Simulation summary

Within r²SCAN+rVV10, an atomically thin sheet of monoclinic WMoS2Te2 (Pm) (3-layer-thick film) (remark: doubtful: the gap is so narrow that the bands may be crossed or inverted) is found to have a calculated smallest valence-to-conduction band gap at the same k-point of 0.179 eV.
Within DFT-HSE06, Ni_Rh in orthorhombic MoIr2Rh (Cmcm) (site fraction 1/8) is found to have a ΔE_sub of 0.84 eV.